Calculated properties

tetragonal LiScO2 (P41212)
functional: DFT-PBEsol
formation energy: -2.92 eV/atom